First-principles data

crystal, case, method, remark, calculated widest gap in the density of states around EF [eV], calculated HOMO-LUMO gap [eV]
InAlSe3, "As dopant on a Se site (next to 3 Al) in a sheet, 8.33% As", PBEsol, "doubtful: the moment doesn't fit the electron count, so bands are partly filled on this k-mesh", 1.509, 0.000